Simulation summary

a-InGaZnO4 obtained at a quenching rate of 270 K ps⁻¹, Zn atom (neighbours O at 1.96, 2.03, 2.05 and 2.07 Å; H at 1.74 Å; nearest metal Zn at 2.74 Å; 1.74 Å from the defect) at interstitial H (charge 0; as H on metal; nearest metals Zn at 1.7 Å, In at 2.1 Å, Ga at 2.7 Å, Zn at 2.8 Å and Ga at 3.0 Å)
functional: LAK on r²SCAN geometries
remark: a learned potential made the glass; the structure isn't a minimum in HSE06; this form is never the stable one in HSE06
integrated s spin density within the atom's PAW sphere: -0.006 electrons
p-orbital spin population in the atom's PAW sphere: 0.000 electrons
d component of the site-projected spin magnetisation (PAW sphere): 0.068 electrons

a-In–Ga–Zn–O with cation ratio In:Ga:Zn = 5:1:6, In atom (bonded to 5 O; 3.27 Å from the defect) at interstitial H (charge -1; as H on metal; nearest metals In at 1.9 Å, Zn at 1.9 Å, Zn at 3.0 Å, In at 3.1 Å and In at 3.3 Å)
functional: DFT-r2SCAN
remark: not checked against measurements; a learned potential made the glass; usually not the lowest form at this charge; without the cell's charged background, about 0.2 eV higher per unit of positive charge; with the core hole its sign may differ
initial-state chemical shift of the In 1s binding energy from its mean in the defect-free film: 0.08 eV
ΔEB(In 1s, initial state) with respect to the same site in the defect-free cell: -0.03 eV

gaseous WF, name: tungsten monofluoride
functional: r²SCAN-D4//ωB97X-D3(BJ)
remark: not checked against measurements
EA (vertical): 0.98 eV
adiabatic EA: 0.97 eV
E(neutral) − E(anion) at the anion's equilibrium geometry: 1.03 eV

single gas-phase pair of neutral Sr and Ru atoms, for the lowest state found, signed by the polarity of the ruthenium end
functional: scalar-relativistic r²SCAN
μ at 1.4 Å separation: -0.32 D
μ at 1.5 Å separation: -1.01 D
μ at 1.6 Å separation: -1.74 D
μ at 1.8 Å separation: -3.16 D
μ at 2 Å separation: -4.59 D
μ at 2.2 Å separation: -4.88 D

the Nb adatom on Si-terminated C40 NbSi2(10-11), ideal cut
functional: DFT-PBEsol
remark: the same calculation in r2SCAN missed its lab check on pure metals' adatoms; its lowest form is Nb on Si's site plus Si adatom; a lower path may exist; may depend on the cell's size; may not be converged with the cell's size; uses lower magnetic states in which it wasn't relaxed; another, rearranged cut of this plane is lower; this ideal face wouldn't be stable in equilibrium
migration barrier along [010]: 1.72 eV
Q∥ (E_f + Em) for diffusion parallel to [010], stoichiometric crystal at 300 °C: 2.40 eV
saddle-point energy for migration along [010] relative to the path's lowest metastable state: 0.91 eV
energy of the saddle point for diffusion in the [010] direction with respect to the unreconstructed defect: 1.24 eV
migration barrier perpendicular to [010]: 2.16 eV
Arrhenius activation energy for diffusion (formation + migration) at right angles to [010], stoichiometric material at 300 °C: 2.84 eV

the gas-phase dissociative electron attachment e⁻ + BCl(NH2)2 → B(NH2)2⁻ + Cl
functional: B2GP-PLYP-D3(BJ)//ωB97X-D3(BJ)
remark: not checked against measurements
0 K thermochemical threshold energy: 5.26 eV

amorphous indium zinc oxide with an atomic In:Zn ratio of 1:5, In atom (neighbours O at 2.12, 2.17, 2.20 and 2.33 Å; H at 1.73 Å; nearest metal Zn at 3.02 Å; 1.73 Å from the defect) at an O vacancy holding one H (charge -1; as H on metal; the missing O was bonded to 3 In; nearest metals In at 2.1 Å, In at 2.1 Å, In at 2.3 Å, In at 3.5 Å and Zn at 3.5 Å)
functional: LAK on r²SCAN geometries
remark: such values missed their lab check, which had only other elements; a learned potential made the glass; it may ionize in a larger cell; metals trap two of the electrons, and in HSE06 such forms are almost never as stable as charge +1
C_Q (e²qQ/h) of ¹¹⁵In: -332 MHz
EFG tensor asymmetry: 0.85

SrZrO3 with the perovskite structure, (001)-oriented film under -1% biaxial strain, space group P21/m
functional: r²SCAN+rVV10
remark: not checked against measurements
effective coordination number (ECN) of zirconium: 6
maximum Zr displacement from the ideal position: 0.00 Å
maximum O displacement from the ideal position: 0.47 Å

a-In–Ga–Zn–O with cation ratio In:Ga:Zn = 1:1:2, Ga atom (bonded to 4 O; 3.28 Å from the defect) at interstitial H (charge -1; as a hydroxyl; nearest metals Ga at 2.4 Å, In at 2.6 Å, Zn at 2.9 Å, Ga at 3.1 Å and Ga at 3.3 Å)
functional: LAK on r²SCAN geometries
remark: such values missed their lab check; a learned potential made the glass; metals trap two of the electrons, and in HSE06 such forms are almost never as stable as charge +1; includes a lasting rearrangement of the glass
gallium-71 quadrupolar coupling C_Q: -12.9 MHz

(40-43)[1-210] STGB in hcp Ru
functional: DFT-r2SCAN
r_max of interstitial sites (site centre to nearest nucleus): 2.11 Å

amorphous gallium zinc oxide with an atomic Ga:Zn ratio of 1:2, H atom (neighbours Ga at 1.69 Å (which has 3 O), Zn at 1.75 Å (3 O); nearest O at 2.65 and 2.75 Å) at an O vacancy holding one H (charge 0; as H on metal; the missing O was bonded to 1 Ga and 2 Zn; nearest metals Ga at 1.8 Å, Zn at 1.9 Å, Zn at 2.1 Å, Zn at 3.0 Å and Ga at 3.4 Å)
functional: HSE06 on r²SCAN geometries
remark: not checked against measurements; a learned potential made the glass; this form is never the stable one in HSE06
¹H isotropic hyperfine coupling constant: -0.3 MHz
¹H A-tensor principal value (smallest by absolute value): -0.9 MHz
middle eigenvalue of the ¹H hyperfine matrix (ordered by magnitude): -1.3 MHz
largest-magnitude eigenvalue of the ¹H hyperfine matrix: 1.4 MHz

methylated amorphous SiO2 (a model of SiOCH), with 2.8 Si-CH3 and 1.4 OH per nm², reaction [C2H3O2]* + MoO2Cl2 → Cl* + [C2H3O2]MoO2Cl at a full inhibitor layer of acetic acid (bound by AcOH + OH* → C2H3O2* + H2O; 0.7 per nm²), 1.45 nm² cell
functional: HSE06-D3(BJ)//r²SCAN+rVV10
remark: not checked against measurements; an unconfirmed saddle; one patch of a glass that a learned potential made; the slab may have a lower form
energy of the transition state with respect to the separated reactants: 0.79 eV
Ea from the adsorbed state: 1.44 eV

corundum (Al2O3), Os substituting for Al (Os_Al), spin magnetic moments of 2 and 1 μB in charge states +1 and 0, respectively
functional: DFT-r2SCAN
remark: such values missed their lab check
PL FWHM (0 K, electron capture, initial charge +1): 0.71 eV
spectral width of the emission at T = 0 K (h⁺ capture, initial q = 0): 0.69 eV

polar orthorhombic (Pca21) ZrO2, (101) film, -2% epitaxial strain
functional: r²SCAN+rVV10
mean Born dynamical charge of Zr: 5.37 e
mean Born dynamical charge of O: -2.69 e

As1 Pd1 Sr1 (No. 194), r2SCAN-optimized geometry
functional: DFT-r2SCAN
a-axis ρ₀λ figure of merit in the constant-mean-free-path approximation: 11.8 ×10⁻¹⁶ Ω m²
ρ₀λ product along c (constant mean free path approximation): 89.1 ×10⁻¹⁶ Ω m²
resistivity times electron mean free path (same λ for all states, from the directional mean of the conductivity): 16.6 ×10⁻¹⁶ Ω m²

process HF + GeCl3(OGeH3) → GeFCl3 + GeH3(OH) in the aqueous phase, solutes in molecular (undissociated) form, 1 M in pure water, implicit solvation only
functional: LC-ωPBE-D3(BJ)/SMD//B3LYP-D4
remark: checked against only a few measurements; the continuum hydrates HF too weakly
reaction free energy at 25 °C: 1.0 kJ mol⁻¹